[rVV10] V2HfWS8 (Pmm2), on the lattice of V2TiWS8: density of states within about 0.4 eV of the Fermi level = 0.468 states/eV per atom, spin polarisation near the Fermi level = 18.61 %, largest spin moment on one atom = 0.809 μB
[HSE06+D3(BJ)] CdN₂F₂ (C2/m): calculated band gap = 6.30 eV